Computed values

Formula	Symmetry	Case	Theory	Remark	Formation energy E$_f$ [eV]	lab value
ordered Hf$_{0.5}$Zr$_{0.5}$GeO$_4$	No. 82	neutral Hf$_\text{Ge}$ center (site 2 of 2), 24-atom cell, from the pure elements	PET-OMat-S (machine-learned potential)	-	-5.11	-
BeGeAs$_2$	No. 156	neutral H$_\text{i}$ center, 36-atom cell, from the pure elements	PBE	doubtful: it includes the strain energy of another functional's geometry	1.13	-
CoCu	R-3m	neutral Co vacancy, 32-atom cell, Co-rich	MACE-MPA-0 (machine-learned potential)	-	1.27	-
YCI	-	neutral V$_\text{I}$ center in a sheet, 24-atom cell, from the pure elements	LDA	-	3.30	-
SnGe3Si2N8	Pm	neutral N vacancy (site 4 of 8), 28-atom cell, from the pure elements	LDA	-	1.88	-
intermetallic LiAg$_2$Ga	No. 225	neutral Li$_\text{Ga}$ center, 32-atom cell, from the pure elements	PW91	doubtful: it includes the strain energy of another functional's geometry	-0.10	-
intermetallic RuNiAl$_2$	No. 123	neutral V$_\text{Al}$ center, 32-atom cell, from the pure elements	MACE-MPA-0 (machine-learned potential)	-	3.35	-
K$_3$BaSe$_2$Cl	No. 123	neutral K$_\text{i}$ center, 28-atom cell, from the pure elements	PBEsol	doubtful	1.07	-
Ti$_3$CN$_2$	No. 164	neutral V$_\text{N}$ center, 24-atom cell, from the pure elements	PBE	-	2.53	-
ordered Cd$_{0.5}$Zn$_{0.5}$S$_{0.5}$Se$_{0.5}$	No. 156	neutral V$_\text{Zn}$ center, under -1.5% of biaxial strain in the (0001) plane (on the ordered crystal's own axes), 36-atom cell, from the pure elements	MACE-MPA-0 (machine-learned potential)	-	2.01	-
ferroelectric lithium metatantalate	-	neutral V$_\text{O}$ center, 40-atom cell, from the pure elements	PBE	doubtful: it includes the strain energy of another functional's geometry	6.51	-
CuCrS$_2$ (copper chromium disulfide)	No. 160	neutral V$_\text{Cr}$ center, under +3% of biaxial strain in the (0001) plane, 28-atom cell, from the pure elements	PET-OMat-S (machine-learned potential)	-	2.23	-
alpha-elemental tin	No. 227	neutral V$_\text{Sn}$ center, 32-atom cell, from the pure elements	GFN1-xTB (tight binding)	-	1.35	Sn (I41/amd): vacancy formation energy 0.51 eV (assignment to single vacancy uncertain)
AlBAsSb	No. 160	neutral H$_\text{i}$ center, 28-atom cell, from the pure elements	PBE	-	0.83	-
ordered GaSe$_{0.75}$S$_{0.25}$	No. 156	neutral Ga$_\text{i}$ center, 32-atom cell, from the pure elements	r2SCAN+D3(BJ)	doubtful: it includes the strain energy of another functional's geometry	1.97	-
Bi$_3$SbSe$_2$Te$_4$	-	neutral Te$_\text{Bi}$ center (site 2 of 3) in a sheet, 20-atom cell, from the pure elements	PBEsol	-	1.39	-